DFT results

Task: estimate the AM05 result for a sheet of VSnS2Se2 (-0.75% uniaxial strain in its plane, at right angles to a shortest lattice vector).
Answer: WF 5.51 eV

Q: What does PBE give for a nanosheet of HfSnSe2Te2 (remark: doubtful)?
A: The WF is 5.42 eV.

Task: estimate the LDA result for a nanosheet of Ti2SSe3 (remark: doubtful).
Answer: WF 5.64 eV

Q: What does PBE give for a nanosheet of PdTaNbS6 (εxx = +6%, other strain components zero, x ∥ shortest lattice vector)?
A: The WF is 5.81 eV.

Task: estimate the PBE result for a nanosheet of MoTe2 (uniaxial strain of -0.75% in the sheet plane, transverse to the shortest primitive vector).
Answer: WF 4.52 eV

Q: What does r2SCAN give for a sheet of FeCl2?
A: The WF is 5.44 eV.

Task: estimate the PBE result for a nanosheet of ZrSnSe4.
Answer: WF 5.79 eV

Q: What does PBE give for a nanosheet of CoMoS2Se2 (uniaxial strain of +3% in the sheet plane, transverse to the shortest primitive vector)?
A: The WF is 4.94 eV.

Q: What does PBEsol give for a nanosheet of WMoS6 (remark: doubtful)?
A: The WF is 5.39 eV.

Task: estimate the PBEsol result for a nanosheet of Nb2Se2STe (in the unit cell of Mo2Se2STe) (remark: doubtful).
Answer: WF 4.86 eV

Q: What does PBE+D3(BJ) give for a sheet of Ge?
A: The WF is 4.69 eV.

Task: estimate the PBEsol result for a nanosheet of SnCuO2 (uniaxial strain εxx = +1.6%, x ∥ shortest lattice vector) (remark: doubtful).
Answer: WF 5.18 eV